{"formula": "isolated neutral Ca–La atom pair", "case": "head-on impact, CM-frame energies, lowest electronic state obtained", "xc": "scalar-relativistic r2SCAN", "remark": "not checked against measurements", "r_min at 300 eV [Å]": 0.866, "r_min at 1000 eV [Å]": 0.607, "r_min at 3000 eV [Å]": 0.4224}
{"formula": "GaAl7N8", "sg": "Cm, monoclinic", "case": "Ti(i), ordered alloy, at the chemical-potential limit that minimizes the defect formation energy, μ_Ti = -2.6 eV referenced to the element", "xc": "r2SCAN with HSE06 band edges", "remark": "a lower state may be missing; not checked against measurements", "formation energy at the VBM for charge state +2 [eV]": 2.72, "formation energy at the VBM for charge state +1 [eV]": 6.42, "formation energy at the VBM for charge state 0 [eV]": 10.46, "formation energy at the VBM for charge state -1 [eV]": 15.14, "formation energy at the VBM for charge state -2 [eV]": 19.96, "formation energy at the VBM for charge state -3 [eV]": 25.96}
{"formula": "gallium mononitride (GaN)", "sg": "P63mc, hexagonal", "case": "wurtzite-type, shear along [1-100] on (0001) superimposed on a constant 8 GPa hydrostatic pressure, other stresses relaxed, stress and strain excluding the hydrostatic preload", "xc": "r2SCAN", "enthalpy of deformation (21% strain in shear) [meV per atom]": 136.3, "enthalpy of deformation (24.5% strain in shear) [meV per atom]": 180.4, "enthalpy of deformation (28% strain in shear) [meV per atom]": 228.3, "enthalpy of deformation (31.5% strain in shear) [meV per atom]": 277.8, "enthalpy of deformation (35% strain in shear) [meV per atom]": 327.2}
{"formula": "In-Ga-O in the amorphous phase (In:Ga at. ratio 2:1)", "case": "O atom (bonded to 2 In and 1 Ga; 3.03 Å from the defect) at an O vacancy (charge 0; the missing O was bonded to 2 In and 1 Ga; nearest metals In at 1.7 Å, In at 1.7 Å, Ga at 2.6 Å, Ga at 3.1 Å and Ga at 3.3 Å)", "xc": "r2SCAN", "remark": "not checked against measurements; a learned potential made the glass; it may ionize in a larger cell; with the core hole its sign may differ", "initial-state O 1s binding energy relative to the average for oxygen in the defect-free film [eV]": -0.39, "initial-state O 1s core-level binding energy shift relative to the same atom in the defect-free structure [eV]": -0.03}
{"formula": "a-Si3N4 slab terminated by NH2 (4.3 nm⁻²) and NH (4.3 nm⁻²)", "case": "reaction [C2F3O2]* + MoO2Cl2 → Cl* + [C2F3O2]MoO2Cl at a full inhibitor layer of CF3COOH (bound by CF3COOH + NH2* → C2O2F3* + NH3; 3.4 per nm²), 10 Pa gas pressure, 1.16 nm² cell", "xc": "transition-state theory on HSE06-D3(BJ)//r2SCAN+rVV10", "remark": "not checked against measurements; its edge-sharing tetrahedra may be unusually reactive; one patch of a glass that a learned potential made; the slab has a lower form; with estimated vibrations", "lg(k/s⁻¹) for the reaction starting from the adsorbed state, 400 °C": -3.0}
{"formula": "gas-phase reaction Sn(SiMe3)4 → Sn(SiMe3)3 + SiMe3", "xc": "ωB97M(2)//PBE0-D3(BJ)", "DH_298 (bond dissociation enthalpy) [kJ/mol]": 288.8}
{"formula": "dissociation of adsorbed SiCl3I into SiCl3* and I* on Si-terminated C54 TiSi2(111)", "xc": "rev-vdW-DF2", "remark": "this method missed its lab check", "activation energy (Ea) relative to the adsorbed reactant state [eV]": 0.22, "TS energy vs. gas-phase reactant [eV]": -0.25}
{"formula": "CHC-covered Al-terminated γ-TiAl(110)", "case": "A = 1.37 nm²", "xc": "r2SCAN+rVV10//rev-vdW-DF2", "remark": "not checked against measurements; the surface itself rearranges; at best metastable in rev-vdW-DF2; the slab's lower magnetic state isn't used", "adsorbate formation energy averaged over the layer, 11.7 nm⁻², with chemical potentials set by CH4(g) and H2(g) [eV]": 3.42}
{"formula": "isolated neutral Mg–Co atom pair", "case": "energies in the center-of-mass system, classical scattering by the repulsive branch of the lowest state identified", "xc": "scalar-relativistic PBE0", "remark": "not checked against measurements", "transport cross section at 100 eV [Å²]": 2.78, "transport cross section at 300 eV [Å²]": 1.63, "transport cross section at 1000 eV [Å²]": 0.763, "transport cross section at 3000 eV [Å²]": 0.351}
{"formula": "polar orthorhombic (Pca21) ZrO2 with Nb on 6.25% of the cation sites and N on 3.12% of the anion sites", "case": "stress-free, one quasi-random Zr30Nb2O62N2 cell, single domain, axis 1 the long one and 3 along the polarization as counted from fluorite", "xc": "r2SCAN", "remark": "not checked against measurements", "piezoelectric coefficient d33 [pm/V]": -1.6, "piezoelectric coefficient d31 [pm/V]": -5.6, "piezoelectric coefficient d32 [pm/V]": -3.4, "piezoelectric coefficient d15 [pm/V]": -5.1, "piezoelectric coefficient d24 [pm/V]": 9.8, "clamped-film piezoelectric coefficient d33,f along c [pm/V]": -4.07}
{"formula": "a-InGaZnO4 model prepared by cooling at 3 K/ps", "case": "Zn atom (neighbours O at 1.90, 1.93 and 1.96 Å; H at 1.73 Å; nearest metal In at 3.04 Å; 1.73 Å from the defect) at interstitial H (charge -1; as H on metal; nearest metals Zn at 1.7 Å, In at 1.8 Å, In at 2.8 Å, Ga at 3.3 Å and Zn at 3.5 Å)", "xc": "HSE06 on r2SCAN geometries", "remark": "such values missed their lab check; a learned potential made the glass; usually not the lowest form at this charge; the sign means little, as η is near 1", "electric quadrupole interaction constant C_Q(⁶⁷Zn) [MHz]": 22.6, "quadrupolar asymmetry": 0.94}
{"formula": "OH-terminated amorphous SiO2 (4.1 OH nm⁻²)", "case": "reaction C4H10O3P* + H* → C4H10 + HO3P* at a full inhibitor layer of butylphosphonic acid (bound by BuPO3H2 + OH* → PC4H10O3* + H2O; 3.4 per nm²), supercell area of 1.45 nm²", "xc": "optB88-vdW//r2SCAN+rVV10", "remark": "r2SCAN+rVV10 missed its lab check on layers' densities and losses; one patch of a glass that a learned potential made; the slab has a lower form", "activation barrier [eV]": 3.11}